Calculated properties

compound; symmetry; system; theory; electron work function [eV]
MnNi6Ge; P4/mmm; (001) surface, ending in MnNi2Ge over 4 Ni; r²SCAN; 4.52
ScMnSi2; Pbam; (001) surface, ending in 2 Si over Sc2Mn3; r²SCAN; 4.80
FeCo3 (001) surface; P4/mmm; outermost layer Fe, subsurface Co; r²SCAN; 4.91
Nd2AlGe6; C2/m; (11-1) surface, ending in half a plane of Ge over Al; r²SCAN; 4.06
L12 Mn3Rh (110) surface; -; outermost layer 2 Mn, subsurface MnRh; r²SCAN; 3.79
B8 AlP (11-20) surface; -; outermost layer AlP, subsurface AlP; r²SCAN; 5.75
HoCu4In (111) surface; F-43m; outermost layer Ho, subsurface Cu; r²SCAN; 3.05
zeta-Cu10Sn3 (10-11) surface; P63/m; outermost layer a half layer of Cu, subsurface Sn; r²SCAN; 4.53
Mo2Ir3B5 (010) surface; Imm2; outermost layer IrB, subsurface Ir; r²SCAN; 4.78
NiAs-type NiBi (0001) surface; P63/mmc; outermost layer a half layer of Bi, subsurface Ni; r²SCAN; 4.45
Ti6Si2B (0001) surface; P-62m; outermost layer Ti3Si2, subsurface Ti3B; r²SCAN; 3.98
Ba8IrPt2Au (110) surface; Cmmm; outermost layer Ba, subsurface Ba and 2 Pt; r²SCAN; 2.10
Zr6CO (10-11) surface; R32; outermost layer a half layer of Zr, subsurface Zr and O; r²SCAN; 3.16
RhSbO4 (100) surface; I41md; outermost layer O, subsurface RhSbO2; r²SCAN; 6.27
Ca6Ag16N (110) surface; Im-3m; outermost layer Ca2Ag4N, subsurface 2 Ca; r²SCAN; 3.21
Zr6Pb2O (100) surface; P4/mnc; outermost layer Zr, subsurface a half layer of Zr and Zr2Pb2O; r²SCAN; 3.35